Simulation summary

Q: What does r2SCAN meta-GGA give for VWZr2C4 [R-3m]?
A: The reflectance at 589 nm is 46.31 %, the refractive index at 589 nm is 3.015, the extinction coefficient at 589 nm is 2.519, the refractive index at 193 nm is 2.188 and the extinction coefficient at 193 nm is 2.219.

Task: estimate the HSE06+D3 result for monoclinic C₆H₄BrNO₃ [P2₁/c, no. 14] (3 GPa).
Answer: longest distance from C to its first shell of neighbours 1.399 Å and change in volume -15.86 %